First-principles data

1. BaGeO6Te (space group P-6c2): DFT (r2SCAN) 1D u_rms(Ba) at 0 K 0.037 Å, 1D u_rms(Ge) at 0 K 0.035 Å, 1D u_rms(Te) at 0 K 0.030 Å, 1D u_rms(O) at 0 K 0.055 Å
2. KS2Tb (space group R-3m): r2SCAN+rVV10 maximum phonon frequency 302 cm-1, maximum ω_LO(Γ) 302 cm-1, ⟨ω_ph⟩ 172 cm-1, θ_D (from mean phonon frequency) 330 K, largest gap in the vibrational density of states (VDOS) 0 cm-1, zero-point energy (ZPE) 32.0 meV per atom
3. B2Mg3O8Ti (space group Pmc21), n-type carriers: HSE06 with spin–orbit coupling S at carrier concentration 1e+18 cm⁻³ and T = 300 K -697 μV/K, S at carrier concentration 1e+19 cm⁻³ and T = 300 K -499 μV/K, S at carrier concentration 1e+20 cm⁻³ and T = 300 K -301 μV/K, S at carrier concentration 1e+21 cm⁻³ and T = 300 K -105 μV/K
4. Al2InP3 (space group Cc): DFT (r2SCAN) (remark: without LO-TO splitting) highest Γ-point phonon frequency 442 cm-1